rutile (titanium dioxide), +1.5% shear strain between [100] and [001] / GFN1-xTB (tight binding) / mean electron mass: 1.15 m_e; vs observed: unstrained TiO2 (anatase, I41/amd): electron mass 1 m_e (single crystal)
Al2NiCo [P4/mmm] / AM05 / energy of formation: -0.64 eV/atom
MoWP2Br2 [P-6m2] / r²SCAN / density of states within about 0.2 eV of the Fermi level: 0.913 states/eV per atom
NiCo2Pt [P4/mmm] / MACE-MPA-0 (machine-learned potential) / shear modulus (Hill average): 115.5 GPa / Young's modulus (Hill average): 294.0 GPa / elastic constant C11: 326.3 GPa / elastic constant C12: 161.1 GPa / elastic constant C13: 159.0 GPa / elastic constant C33: 328.2 GPa
Bi2Sb2S3Se3 [R3m], at 4 GPa / PBE+D3(BJ) / change in volume: -7.555 %
HgZnSe2 [P4/mmm], at 1.5 GPa / r²SCAN / density of states within about 0.2 eV of the Fermi level: 0.291 states/eV per atom / mean Fermi velocity: 7.009 10⁵ m/s
NbTaLi2O6 [R-3], at 4 GPa / r²SCAN / computed smallest direct gap: 3.423 eV
AlIn2N2Sb [Imm2] / PBE (remark: doubtful: it includes the strain energy of another functional's geometry) / energy of formation: 0.02 eV/atom
Bi2TeSe [P3m1], +2% biaxial strain in the (0001) plane, other dimensions held / PET-OMat-S+D3(BJ) (machine-learned potential) / energy relative to the unstrained cell: 7.669 meV/atom / mean in-plane stress, positive in tension: 1.835 GPa
WNiCa2O6 [Fm-3m] / r²SCAN / net moment: 0.20 μB/atom
Mn5Si3 [P63/mcm] / PBEsol / density of states within about 0.4 eV of the Fermi level: 1.169 states/eV per atom
ScN [P63/mmc], started as P-3m1 / PBE / energy of formation: -1.66 eV/atom; vs observed: ScN (Fm-3m): formation enthalpy -68 kcal/mol (298 K)